Calculated properties

monoclinic LiKCsSb in P2_1/m; PBEsol (remark: doubtful); direction-averaged optical dielectric constant: 6.754; orientationally averaged refractive index in the long-wavelength limit: 2.599
triclinic GaKBr6 in P1; EV93; direction-averaged optical dielectric constant: 2.955; orientationally averaged refractive index in the long-wavelength limit: 1.719
orthorhombic InTlF2 in Amm2; PBEsol (remark: doubtful); direction-averaged optical dielectric constant: 5.754; orientationally averaged refractive index in the long-wavelength limit: 2.399
orthorhombic UAg2O4 in Cmmm; PBEsol (remark: doubtful); direction-averaged optical dielectric constant: 6.102; orientationally averaged refractive index in the long-wavelength limit: 2.470
hexagonal PbMgSSe in P-6m2; PBEsol (remark: doubtful); direction-averaged optical dielectric constant: 10.56; orientationally averaged refractive index in the long-wavelength limit: 3.250
monoclinic In2MgSe2S2 in C2; PBEsol (remark: doubtful); direction-averaged optical dielectric constant: 6.399; orientationally averaged refractive index in the long-wavelength limit: 2.530
cubic lithium gallium nitride in Ia-3; r2SCAN+D3(BJ); direction-averaged optical dielectric constant: 4.747; orientationally averaged refractive index in the long-wavelength limit: 2.179; signed birefringence (n_ε − n_ω): 0.000
MgHgZnS3 in P3m1; PBEsol (remark: doubtful); direction-averaged optical dielectric constant: 6.681; orientationally averaged refractive index in the long-wavelength limit: 2.585